Relaxed structures from a DFT study of the etch step (*O)2SiF2 + HF(g) + HF(g) → (*O)SiF3 + *OH + HF(g) (HF breaking the Si-O back bond, with a second HF as the proton's relay; once the site has reacted with 1 HF) on α-quartz SiO2(10-10) with 7.6 vicinal silanols per nm²

They can include metastable forms, forms that only their symmetry keeps from distorting, and reference structures, such as a clean host or a free molecule. Many lattices were held, and may come from another functional. Learned potentials proposed many of the starting structures, and made any amorphous part.

A slab (4 F, 22 H, 69 O and 30 Si atoms), relaxed in r2SCAN+rVV10 with the first 50 atoms held:
125
Lattice="11.1211 0 0 0.9374 11.7659 0 0 0 25" pbc="T T F"
O 2.27 1.44 6
O 9.13 3.794 6
O 4.869 6.147 6
O 11.729 8.5 6
O 7.468 10.853 6
H 9.507 0.821 6.15
H 1.326 1.627 6.058
H 5.245 3.174 6.15
H 8.186 3.98 6.058
H 0.985 5.527 6.15
H 3.925 6.333 6.058
H 7.845 7.88 6.15
H 10.785 8.686 6.058
H 3.584 10.234 6.15
H 6.524 11.04 6.058
O 10.154 1.363 6.607
O 5.893 3.716 6.607
O 1.633 6.069 6.607
O 8.493 8.422 6.607
O 4.232 10.776 6.607
Si 2.844 0.477 7.166
Si 9.704 2.83 7.166
Si 5.443 5.183 7.166
Si 1.182 7.536 7.166
Si 8.042 9.889 7.166
O 4.239 1.069 7.729
O 11.099 3.422 7.729
O 6.838 5.776 7.729
O 2.577 8.129 7.729
O 9.437 10.482 7.729
O 1.736 0.404 8.335
O 8.596 2.757 8.335
O 4.335 5.111 8.335
O 11.195 7.464 8.335
O 6.935 9.817 8.335
O 6.589 1.14 8.897
O 2.328 3.493 8.897
O 9.188 5.846 8.897
O 4.928 8.199 8.897
O 11.788 10.553 8.897
Si 5.005 1.33 9.123
Si 0.744 3.684 9.123
Si 7.604 6.037 9.123
Si 3.343 8.39 9.123
Si 10.203 10.743 9.123
Si 8.002 1.723 9.425
Si 3.741 4.076 9.425
Si 10.601 6.429 9.425
Si 6.34 8.782 9.425
Si 2.079 11.135 9.425
O 9.012 0.485 9.646
O 4.744 2.835 9.655
O 0.481 5.187 9.654
O 7.346 7.544 9.651
O 3.083 9.897 9.659
O 4.449 0.268 10.197
O 0.211 2.618 10.221
O 7.051 4.986 10.214
O 2.784 7.35 10.22
O 9.652 9.695 10.218
O 1.008 0.147 10.844
O 7.8 2.5 10.818
O 3.545 4.871 10.814
O 10.391 7.214 10.814
O 6.1 9.553 10.819
Si 0.672 1.644 11.425
Si 7.492 3.98 11.395
Si 3.169 6.327 11.405
Si 10.023 8.672 11.404
Si 5.738 11.019 11.405
H 3.594 11.166 11.908
O 2.037 2.204 12.085
O 8.84 4.54 12.093
O 4.465 6.903 12.195
O 11.32 9.214 12.209
O 7.027 11.532 12.21
O 6.264 3.888 12.431
O 1.881 6.206 12.366
O 8.731 8.544 12.363
O 4.423 10.954 12.363
O 10.588 1.526 12.48
O 9.5 11.69 13.069
O 4.339 2.342 13.36
O 11.13 4.635 13.413
O 6.831 7.018 13.401
Si 7.014 0.164 13.465
Si 2.746 2.574 13.506
Si 9.542 4.887 13.508
Si 9.939 0.6 13.646
Si 5.247 7.184 13.571
O 2.408 9.192 13.649
Si 5.801 2.949 13.673
Si 1.458 5.313 13.657
Si 8.302 7.66 13.652
Si 0.818 9.551 13.657
O 6.823 1.717 13.841
O 2.547 4.143 13.834
O 9.34 6.449 13.849
O 11.875 11.126 13.961
O 4.987 8.72 14.057
Si 3.669 9.434 14.588
O 2.075 1.755 14.714
O 8.939 3.965 14.706
O 7.573 10.996 14.746
O 4.738 6.181 14.757
O 11.307 8.634 14.839
H 2.308 0.835 14.864
O 9.708 1.388 15.014
H 9.448 2.329 14.992
O 5.98 3.803 15.038
H 8 4.038 14.956
O 1.607 6.222 14.989
H 3.798 6.173 15.005
O 8.461 8.551 14.99
H 8.092 9.471 14.973
F 3.946 10.924 15.027
H 5.513 4.663 15.074
H 1.071 7.035 15.067
H 10.351 8.669 15.052
H 7.034 11.348 15.482
F 3.33 8.784 16.026
F 5.165 0.012 16.817
H 5.54 11.142 17.237
H 4.082 9.501 17.35
F 4.622 10.014 17.926

A slab (4 F, 22 H, 69 O and 30 Si atoms), relaxed in r2SCAN+rVV10 with the first 50 atoms held:
125
Lattice="11.1211 0 0 0.9374 11.7659 0 0 0 25" pbc="T T F"
O 2.27 1.44 6
O 9.13 3.794 6
O 4.869 6.147 6
O 11.729 8.5 6
O 7.468 10.853 6
H 9.507 0.821 6.15
H 1.326 1.627 6.058
H 5.245 3.174 6.15
H 8.186 3.98 6.058
H 0.985 5.527 6.15
H 3.925 6.333 6.058
H 7.845 7.88 6.15
H 10.785 8.686 6.058
H 3.584 10.234 6.15
H 6.524 11.04 6.058
O 10.154 1.363 6.607
O 5.893 3.716 6.607
O 1.633 6.069 6.607
O 8.493 8.422 6.607
O 4.232 10.776 6.607
Si 2.844 0.477 7.166
Si 9.704 2.83 7.166
Si 5.443 5.183 7.166
Si 1.182 7.536 7.166
Si 8.042 9.889 7.166
O 4.239 1.069 7.729
O 11.099 3.422 7.729
O 6.838 5.776 7.729
O 2.577 8.129 7.729
O 9.437 10.482 7.729
O 1.736 0.404 8.335
O 8.596 2.757 8.335
O 4.335 5.111 8.335
O 11.195 7.464 8.335
O 6.935 9.817 8.335
O 6.589 1.14 8.897
O 2.328 3.493 8.897
O 9.188 5.846 8.897
O 4.928 8.199 8.897
O 11.788 10.553 8.897
Si 5.005 1.33 9.123
Si 0.744 3.684 9.123
Si 7.604 6.037 9.123
Si 3.343 8.39 9.123
Si 10.203 10.743 9.123
Si 8.002 1.723 9.425
Si 3.741 4.076 9.425
Si 10.601 6.429 9.425
Si 6.34 8.782 9.425
Si 2.079 11.135 9.425
O 9.017 0.488 9.642
O 3.099 9.906 9.648
O 4.735 2.83 9.663
O 0.478 5.184 9.654
O 7.339 7.542 9.651
O 0.254 2.61 10.246
O 7.07 4.989 10.222
O 2.747 7.354 10.18
O 9.606 9.684 10.18
O 4.488 0.284 10.259
O 1.063 0.142 10.85
O 7.771 2.498 10.816
O 3.528 4.911 10.799
O 10.339 7.196 10.809
O 6.147 9.553 10.824
Si 7.499 3.981 11.405
Si 3.115 6.364 11.391
Si 10.01 8.673 11.372
Si 5.739 10.984 11.428
Si 0.728 1.635 11.455
H 3.513 10.997 11.763
O 2.068 2.196 12.146
O 8.871 4.482 12.107
O 11.354 9.224 12.059
O 4.387 7.006 12.187
O 1.791 6.338 12.31
O 4.32 10.757 12.26
O 6.25 3.946 12.422
O 8.746 8.569 12.372
O 10.672 1.478 12.532
O 6.867 11.438 12.452
O 8.485 0.084 12.786
O 2.498 9.379 13.345
O 4.326 2.383 13.408
O 6.737 7.186 13.41
Si 7.032 0.255 13.461
Si 2.749 2.725 13.532
O 11.152 4.732 13.466
Si 9.549 4.888 13.524
Si 0.904 9.5 13.508
Si 9.854 0.536 13.564
O 2.671 4.332 13.58
Si 1.492 5.42 13.62
Si 5.142 7.284 13.568
Si 5.776 3.028 13.678
Si 8.261 7.703 13.653
O 6.811 1.804 13.807
O 9.205 6.422 13.849
F 2.844 11.741 13.907
O 11.531 10.949 14
O 4.88 8.865 14.081
Si 3.667 10.333 14.106
O 11.483 8.419 14.612
F 5.029 11.181 14.601
O 8.982 3.935 14.721
O 4.668 6.313 14.776
O 9.512 1.29 14.944
O 2.039 2.292 14.908
H 9.355 2.256 14.927
H 5.379 9.001 14.936
O 7.894 11.185 14.876
H 1.867 1.352 15.034
O 5.967 3.894 15.034
H 8.055 4.05 14.997
O 1.771 6.244 14.984
H 3.715 6.304 15.011
H 10.588 8.542 14.97
O 8.478 8.563 14.999
H 8.178 9.496 15.026
H 5.49 4.747 15.086
H 1.272 7.089 15.069
F 3.232 9.991 15.629
H 8.414 11.612 15.571
H 5.799 10.47 15.924
F 6.026 9.624 16.288

A slab (4 F, 22 H, 69 O and 30 Si atoms), relaxed in r2SCAN+rVV10 with the first 50 atoms held:
125
Lattice="11.1211 0 0 0.9374 11.7659 0 0 0 25" pbc="T T F"
O 2.27 1.44 6
O 9.13 3.794 6
O 4.869 6.147 6
O 11.729 8.5 6
O 7.468 10.853 6
H 9.507 0.821 6.15
H 1.326 1.627 6.058
H 5.245 3.174 6.15
H 8.186 3.98 6.058
H 0.985 5.527 6.15
H 3.925 6.333 6.058
H 7.845 7.88 6.15
H 10.785 8.686 6.058
H 3.584 10.234 6.15
H 6.524 11.04 6.058
O 10.154 1.363 6.607
O 5.893 3.716 6.607
O 1.633 6.069 6.607
O 8.493 8.422 6.607
O 4.232 10.776 6.607
Si 2.844 0.477 7.166
Si 9.704 2.83 7.166
Si 5.443 5.183 7.166
Si 1.182 7.536 7.166
Si 8.042 9.889 7.166
O 4.239 1.069 7.729
O 11.099 3.422 7.729
O 6.838 5.776 7.729
O 2.577 8.129 7.729
O 9.437 10.482 7.729
O 1.736 0.404 8.335
O 8.596 2.757 8.335
O 4.335 5.111 8.335
O 11.195 7.464 8.335
O 6.935 9.817 8.335
O 6.589 1.14 8.897
O 2.328 3.493 8.897
O 9.188 5.846 8.897
O 4.928 8.199 8.897
O 11.788 10.553 8.897
Si 5.005 1.33 9.123
Si 0.744 3.684 9.123
Si 7.604 6.037 9.123
Si 3.343 8.39 9.123
Si 10.203 10.743 9.123
Si 8.002 1.723 9.425
Si 3.741 4.076 9.425
Si 10.601 6.429 9.425
Si 6.34 8.782 9.425
Si 2.079 11.135 9.425
O 9.009 0.483 9.649
O 4.742 2.835 9.65
O 0.481 5.186 9.652
O 7.35 7.545 9.654
O 3.087 9.901 9.657
O 4.514 0.285 10.246
O 11.321 2.616 10.214
O 7.029 4.977 10.184
O 2.757 7.35 10.212
O 9.697 9.694 10.239
O 0.998 0.155 10.84
O 7.769 2.492 10.818
O 3.555 4.886 10.809
O 10.395 7.196 10.82
O 6.081 9.554 10.815
Si 0.696 1.66 11.416
Si 7.452 3.98 11.371
Si 3.18 6.345 11.406
Si 10.082 8.661 11.412
Si 5.663 10.985 11.451
H 3.491 11.118 11.87
O 2.061 2.248 12.044
O 8.805 4.523 12.061
O 4.47 6.991 12.139
O 11.409 9.131 12.222
O 4.321 10.977 12.343
O 6.2 3.928 12.38
O 1.935 6.187 12.416
O 8.801 8.559 12.389
O 6.894 11.37 12.429
O 10.646 1.552 12.517
O 9.492 11.732 12.852
O 6.882 6.875 13.183
O 11.133 4.573 13.279
Si 7.055 0.209 13.4
O 4.332 2.348 13.378
Si 2.733 2.548 13.502
Si 9.559 4.836 13.452
Si 5.324 7.218 13.482
Si 9.907 0.57 13.564
Si 5.79 2.981 13.627
Si 8.293 7.565 13.559
O 6.85 1.768 13.694
Si 1.429 5.276 13.663
Si 11.835 9.476 13.743
O 9.364 6.396 13.821
O 2.488 4.089 13.919
O 11.773 11.073 13.938
O 5.207 8.759 13.965
O 2.262 9.09 14.09
O 2.073 1.607 14.627
O 8.974 3.906 14.659
O 4.835 6.178 14.654
H 2.414 0.715 14.763
O 11.02 8.612 14.841
H 5.612 8.987 14.821
O 9.495 1.278 14.948
H 9.339 2.247 14.94
H 8.038 4.011 14.919
O 8.285 8.414 14.949
H 8.02 9.349 14.918
O 7.868 11.204 14.882
O 6.023 3.8 15.004
H 5.576 4.674 15.043
O 1.367 6.161 15.01
H 0.774 6.933 15.044
H 10.057 8.631 15.007
H 4.064 6.429 15.179
F 3.882 10.8 15.283
Si 2.947 9.546 15.47
H 8.499 11.603 15.504
H 6.663 10.567 15.812
F 3.711 8.361 16.165
F 6.173 9.896 16.274
F 1.869 10.008 16.515

A slab (4 F, 22 H, 69 O and 30 Si atoms), relaxed in r2SCAN+rVV10 with the first 50 atoms held:
125
Lattice="11.1211 0 0 0.9374 11.7659 0 0 0 25" pbc="T T F"
O 2.27 1.44 6
O 9.13 3.794 6
O 4.869 6.147 6
O 11.729 8.5 6
O 7.468 10.853 6
H 9.507 0.821 6.15
H 1.326 1.627 6.058
H 5.245 3.174 6.15
H 8.186 3.98 6.058
H 0.985 5.527 6.15
H 3.925 6.333 6.058
H 7.845 7.88 6.15
H 10.785 8.686 6.058
H 3.584 10.234 6.15
H 6.524 11.04 6.058
O 10.154 1.363 6.607
O 5.893 3.716 6.607
O 1.633 6.069 6.607
O 8.493 8.422 6.607
O 4.232 10.776 6.607
Si 2.844 0.477 7.166
Si 9.704 2.83 7.166
Si 5.443 5.183 7.166
Si 1.182 7.536 7.166
Si 8.042 9.889 7.166
O 4.239 1.069 7.729
O 11.099 3.422 7.729
O 6.838 5.776 7.729
O 2.577 8.129 7.729
O 9.437 10.482 7.729
O 1.736 0.404 8.335
O 8.596 2.757 8.335
O 4.335 5.111 8.335
O 11.195 7.464 8.335
O 6.935 9.817 8.335
O 6.589 1.14 8.897
O 2.328 3.493 8.897
O 9.188 5.846 8.897
O 4.928 8.199 8.897
O 11.788 10.553 8.897
Si 5.005 1.33 9.123
Si 0.744 3.684 9.123
Si 7.604 6.037 9.123
Si 3.343 8.39 9.123
Si 10.203 10.743 9.123
Si 8.002 1.723 9.425
Si 3.741 4.076 9.425
Si 10.601 6.429 9.425
Si 6.34 8.782 9.425
Si 2.079 11.135 9.425
O 9.011 0.484 9.649
O 4.744 2.835 9.655
O 0.479 5.185 9.656
O 7.348 7.544 9.651
O 3.083 9.897 9.661
O 4.452 0.267 10.195
O 0.211 2.615 10.218
O 7.043 4.984 10.206
O 2.778 7.348 10.219
O 9.659 9.696 10.224
O 1.004 0.144 10.844
O 7.801 2.503 10.819
O 3.549 4.872 10.812
O 10.402 7.215 10.816
O 6.09 9.551 10.818
Si 0.705 1.648 11.411
Si 7.484 3.984 11.39
Si 3.174 6.329 11.407
Si 10.035 8.673 11.411
Si 5.738 11.019 11.406
O 2.075 2.216 12.047
H 3.602 11.094 11.956
O 8.832 4.554 12.082
O 4.467 6.916 12.186
O 11.327 9.226 12.218
O 7.051 11.518 12.186
O 6.257 3.899 12.427
O 1.898 6.186 12.381
O 8.746 8.535 12.372
O 4.456 10.988 12.399
O 10.637 1.541 12.495
O 9.513 11.724 13.038
Si 7.018 0.173 13.439
O 4.355 2.348 13.384
O 11.119 4.643 13.394
O 6.817 7.026 13.378
Si 2.755 2.543 13.495
Si 9.536 4.893 13.496
Si 9.96 0.59 13.606
Si 5.232 7.178 13.579
Si 5.819 2.957 13.674
Si 1.458 5.295 13.668
Si 8.282 7.66 13.656
O 2.404 9.201 13.684
Si 0.818 9.536 13.68
O 6.858 1.732 13.804
O 2.507 4.093 13.865
O 9.305 6.437 13.883
O 11.844 11.116 14.003
O 4.948 8.684 14.114
O 2.075 1.643 14.64
O 8.943 3.926 14.676
O 4.744 6.114 14.721
Si 3.624 9.341 14.72
O 7.543 11.033 14.725
H 2.392 0.748 14.811
O 11.28 8.615 14.841
H 9.442 2.399 14.892
H 8.005 4.008 14.942
O 9.719 1.446 14.97
O 6.036 3.794 15.045
O 1.589 6.189 15.006
O 8.42 8.56 14.99
H 8.035 9.471 14.96
H 5.559 4.649 15.099
H 3.84 6.177 15.073
H 1.066 7.008 15.096
H 10.33 8.669 15.067
F 3.897 10.831 15.162
H 7.502 11.488 15.601
F 3.235 8.592 16.053
H 9.459 0.888 16.293
F 6.734 0.478 17.02
H 7.688 0.504 17.172
F 9.181 0.498 17.158

A slab (4 F, 22 H, 69 O and 30 Si atoms), relaxed in r2SCAN+rVV10 with the first 50 atoms held:
125
Lattice="11.1211 0 0 0.9374 11.7659 0 0 0 25" pbc="T T F"
O 2.27 1.44 6
O 9.13 3.794 6
O 4.869 6.147 6
O 11.729 8.5 6
O 7.468 10.853 6
H 9.507 0.821 6.15
H 1.326 1.627 6.058
H 5.245 3.174 6.15
H 8.186 3.98 6.058
H 0.985 5.527 6.15
H 3.925 6.333 6.058
H 7.845 7.88 6.15
H 10.785 8.686 6.058
H 3.584 10.234 6.15
H 6.524 11.04 6.058
O 10.154 1.363 6.607
O 5.893 3.716 6.607
O 1.633 6.069 6.607
O 8.493 8.422 6.607
O 4.232 10.776 6.607
Si 2.844 0.477 7.166
Si 9.704 2.83 7.166
Si 5.443 5.183 7.166
Si 1.182 7.536 7.166
Si 8.042 9.889 7.166
O 4.239 1.069 7.729
O 11.099 3.422 7.729
O 6.838 5.776 7.729
O 2.577 8.129 7.729
O 9.437 10.482 7.729
O 1.736 0.404 8.335
O 8.596 2.757 8.335
O 4.335 5.111 8.335
O 11.195 7.464 8.335
O 6.935 9.817 8.335
O 6.589 1.14 8.897
O 2.328 3.493 8.897
O 9.188 5.846 8.897
O 4.928 8.199 8.897
O 11.788 10.553 8.897
Si 5.005 1.33 9.123
Si 0.744 3.684 9.123
Si 7.604 6.037 9.123
Si 3.343 8.39 9.123
Si 10.203 10.743 9.123
Si 8.002 1.723 9.425
Si 3.741 4.076 9.425
Si 10.601 6.429 9.425
Si 6.34 8.782 9.425
Si 2.079 11.135 9.425
O 9.011 0.485 9.649
O 4.744 2.835 9.653
O 0.478 5.184 9.657
O 7.348 7.544 9.651
O 3.085 9.898 9.659
O 4.474 0.275 10.216
O 0.211 2.612 10.213
O 7.042 4.983 10.204
O 2.765 7.348 10.212
O 9.663 9.698 10.228
O 1.009 0.144 10.844
O 7.791 2.5 10.818
O 3.541 4.872 10.811
O 10.403 7.217 10.816
O 6.094 9.555 10.817
Si 0.706 1.649 11.407
Si 7.472 3.981 11.388
Si 3.154 6.327 11.401
Si 10.034 8.672 11.415
Si 5.722 11.01 11.425
H 3.567 11.082 11.918
O 2.071 2.22 12.049
O 8.819 4.54 12.089
O 4.441 6.924 12.178
O 11.323 9.224 12.231
O 6.996 11.477 12.285
O 6.235 3.902 12.414
O 1.877 6.178 12.372
O 8.743 8.533 12.372
O 4.41 10.966 12.378
O 10.629 1.539 12.478
O 9.505 11.741 13.043
O 6.801 7.007 13.33
O 4.345 2.347 13.394
O 11.107 4.632 13.399
Si 7.016 0.177 13.478
Si 2.745 2.546 13.5
Si 9.525 4.885 13.5
Si 9.958 0.599 13.599
Si 5.223 7.179 13.561
Si 8.261 7.644 13.639
Si 5.809 2.962 13.668
Si 1.443 5.294 13.665
O 2.389 9.19 13.708
Si 0.806 9.541 13.696
O 6.859 1.749 13.791
O 2.499 4.097 13.867
O 9.292 6.43 13.875
O 11.841 11.125 14.003
O 4.947 8.686 14.1
O 2.059 1.648 14.643
O 8.931 3.925 14.687
O 4.739 6.12 14.71
Si 3.626 9.341 14.721
H 2.376 0.754 14.82
O 7.584 11.071 14.802
H 9.433 2.407 14.897
H 7.991 4.006 14.947
O 11.256 8.632 14.858
O 9.737 1.46 14.962
O 6.029 3.805 15.035
O 1.569 6.195 15
O 8.344 8.521 14.987
H 7.944 9.42 14.955
H 5.553 4.663 15.083
H 3.841 6.189 15.073
H 1.037 7.007 15.095
H 10.319 8.723 15.119
F 3.899 10.835 15.15
H 8.122 11.238 15.604
F 3.263 8.595 16.062
H 10.15 0.985 16.294
F 9.307 10.804 16.771
H 10.055 11.361 17.028
F 10.262 0.531 17.159

A slab (4 F, 22 H, 69 O and 30 Si atoms), relaxed in r2SCAN+rVV10 with the first 50 atoms held:
125
Lattice="11.1211 0 0 0.9374 11.7659 0 0 0 25" pbc="T T F"
O 2.27 1.44 6
O 9.13 3.794 6
O 4.869 6.147 6
O 11.729 8.5 6
O 7.468 10.853 6
H 9.507 0.821 6.15
H 1.326 1.627 6.058
H 5.245 3.174 6.15
H 8.186 3.98 6.058
H 0.985 5.527 6.15
H 3.925 6.333 6.058
H 7.845 7.88 6.15
H 10.785 8.686 6.058
H 3.584 10.234 6.15
H 6.524 11.04 6.058
O 10.154 1.363 6.607
O 5.893 3.716 6.607
O 1.633 6.069 6.607
O 8.493 8.422 6.607
O 4.232 10.776 6.607
Si 2.844 0.477 7.166
Si 9.704 2.83 7.166
Si 5.443 5.183 7.166
Si 1.182 7.536 7.166
Si 8.042 9.889 7.166
O 4.239 1.069 7.729
O 11.099 3.422 7.729
O 6.838 5.776 7.729
O 2.577 8.129 7.729
O 9.437 10.482 7.729
O 1.736 0.404 8.335
O 8.596 2.757 8.335
O 4.335 5.111 8.335
O 11.195 7.464 8.335
O 6.935 9.817 8.335
O 6.589 1.14 8.897
O 2.328 3.493 8.897
O 9.188 5.846 8.897
O 4.928 8.199 8.897
O 11.788 10.553 8.897
Si 5.005 1.33 9.123
Si 0.744 3.684 9.123
Si 7.604 6.037 9.123
Si 3.343 8.39 9.123
Si 10.203 10.743 9.123
Si 8.002 1.723 9.425
Si 3.741 4.076 9.425
Si 10.601 6.429 9.425
Si 6.34 8.782 9.425
Si 2.079 11.135 9.425
O 9.009 0.484 9.65
O 4.745 2.834 9.658
O 0.48 5.185 9.656
O 7.347 7.544 9.651
O 3.082 9.896 9.659
O 4.417 0.257 10.167
O 11.316 2.617 10.214
O 7.046 4.985 10.21
O 2.785 7.348 10.222
O 9.672 9.7 10.234
O 0.998 0.145 10.842
O 7.803 2.503 10.82
O 3.549 4.871 10.813
O 10.413 7.218 10.818
O 6.108 9.556 10.819
Si 0.676 1.642 11.409
Si 7.482 3.982 11.392
Si 3.185 6.329 11.409
Si 10.063 8.677 11.418
Si 5.769 11.038 11.375
O 2.045 2.229 12.036
O 8.827 4.549 12.093
H 3.674 11.176 12.09
O 7.113 11.608 12.059
O 4.49 6.909 12.178
O 11.364 9.23 12.218
O 6.245 3.891 12.419
O 1.915 6.194 12.394
O 8.779 8.542 12.387
O 4.556 11.003 12.444
O 10.593 1.505 12.478
O 9.502 11.681 13.158
Si 6.995 0.18 13.397
O 4.337 2.338 13.405
O 11.137 4.629 13.387
O 6.85 7.014 13.372
Si 2.729 2.533 13.484
Si 9.554 4.883 13.498
Si 9.968 0.582 13.647
Si 5.262 7.166 13.568
Si 5.802 2.955 13.671
Si 1.474 5.29 13.671
Si 8.313 7.652 13.659
O 2.466 9.263 13.672
Si 0.869 9.544 13.677
O 6.838 1.726 13.804
O 2.534 4.095 13.862
O 9.338 6.43 13.884
O 11.85 11.109 14.032
O 4.993 8.67 14.108
O 1.99 1.531 14.486
O 7.416 10.982 14.621
O 8.958 3.922 14.682
O 4.767 6.108 14.713
Si 3.682 9.36 14.72
O 11.354 8.59 14.827
H 9.46 2.395 14.927
H 8.019 4.002 14.941
H 6.487 11.06 14.875
O 9.773 1.454 15.005
O 6.033 3.792 15.039
O 1.598 6.171 15.017
O 8.453 8.541 15.004
H 8.056 9.44 14.981
H 5.563 4.653 15.089
H 3.863 6.176 15.062
H 1.096 7.006 15.097
H 10.409 8.645 15.067
F 4.08 10.802 15.198
H 2.195 1.452 15.44
F 3.249 8.582 16.024
H 10.402 1.137 16.314
F 2.134 1.295 17.098
F 10.811 0.928 17.181
H 1.192 1.146 17.206

A slab (4 F, 22 H, 69 O and 30 Si atoms), relaxed in r2SCAN+rVV10 with the first 50 atoms held:
125
Lattice="11.1211 0 0 0.9374 11.7659 0 0 0 25" pbc="T T F"
O 2.27 1.44 6
O 9.13 3.794 6
O 4.869 6.147 6
O 11.729 8.5 6
O 7.468 10.853 6
H 9.507 0.821 6.15
H 1.326 1.627 6.058
H 5.245 3.174 6.15
H 8.186 3.98 6.058
H 0.985 5.527 6.15
H 3.925 6.333 6.058
H 7.845 7.88 6.15
H 10.785 8.686 6.058
H 3.584 10.234 6.15
H 6.524 11.04 6.058
O 10.154 1.363 6.607
O 5.893 3.716 6.607
O 1.633 6.069 6.607
O 8.493 8.422 6.607
O 4.232 10.776 6.607
Si 2.844 0.477 7.166
Si 9.704 2.83 7.166
Si 5.443 5.183 7.166
Si 1.182 7.536 7.166
Si 8.042 9.889 7.166
O 4.239 1.069 7.729
O 11.099 3.422 7.729
O 6.838 5.776 7.729
O 2.577 8.129 7.729
O 9.437 10.482 7.729
O 1.736 0.404 8.335
O 8.596 2.757 8.335
O 4.335 5.111 8.335
O 11.195 7.464 8.335
O 6.935 9.817 8.335
O 6.589 1.14 8.897
O 2.328 3.493 8.897
O 9.188 5.846 8.897
O 4.928 8.199 8.897
O 11.788 10.553 8.897
Si 5.005 1.33 9.123
Si 0.744 3.684 9.123
Si 7.604 6.037 9.123
Si 3.343 8.39 9.123
Si 10.203 10.743 9.123
Si 8.002 1.723 9.425
Si 3.741 4.076 9.425
Si 10.601 6.429 9.425
Si 6.34 8.782 9.425
Si 2.079 11.135 9.425
O 9.011 0.485 9.647
O 4.744 2.835 9.655
O 0.481 5.187 9.654
O 7.346 7.544 9.651
O 3.083 9.897 9.659
O 4.45 0.268 10.198
O 0.21 2.618 10.22
O 7.05 4.986 10.214
O 2.784 7.35 10.22
O 9.655 9.696 10.219
O 1.008 0.147 10.844
O 7.8 2.501 10.819
O 3.545 4.871 10.813
O 10.392 7.214 10.814
O 6.1 9.553 10.819
Si 0.671 1.644 11.424
Si 7.494 3.981 11.395
Si 3.17 6.327 11.405
Si 10.026 8.672 11.406
Si 5.74 11.019 11.406
H 3.598 11.174 11.915
O 2.037 2.204 12.083
O 8.843 4.544 12.088
O 4.467 6.902 12.194
O 11.325 9.21 12.21
O 7.033 11.529 12.206
O 6.27 3.891 12.436
O 1.882 6.205 12.366
O 8.735 8.545 12.366
O 4.427 10.956 12.367
O 10.588 1.526 12.48
O 9.503 11.687 13.072
O 4.341 2.341 13.35
O 11.131 4.634 13.411
O 6.834 7.015 13.397
Si 7.016 0.162 13.465
Si 2.749 2.572 13.502
Si 9.544 4.887 13.505
Si 9.942 0.598 13.647
Si 5.25 7.183 13.569
Si 5.802 2.947 13.673
Si 1.459 5.312 13.657
Si 8.303 7.659 13.652
O 2.412 9.189 13.656
Si 0.821 9.55 13.659
O 6.825 1.715 13.839
O 2.547 4.14 13.833
O 9.343 6.448 13.85
O 11.88 11.126 13.959
O 4.992 8.719 14.055
Si 3.675 9.43 14.593
O 2.084 1.749 14.711
O 8.937 3.962 14.699
O 7.566 10.996 14.744
O 4.741 6.18 14.755
O 11.309 8.636 14.842
H 2.331 0.833 14.867
O 9.714 1.387 15.015
H 9.449 2.326 14.992
O 5.972 3.794 15.042
H 7.999 4.038 14.952
O 1.605 6.22 14.989
H 3.803 6.179 15.011
O 8.46 8.548 14.993
H 8.087 9.466 14.979
F 3.95 10.92 15.035
H 5.51 4.657 15.079
H 1.069 7.033 15.066
H 10.353 8.669 15.054
H 7.037 11.365 15.48
F 3.346 8.777 16.031
F 5.166 0.072 16.799
H 5.551 11.19 17.212
H 4.118 9.511 17.343
F 4.664 10.032 17.906
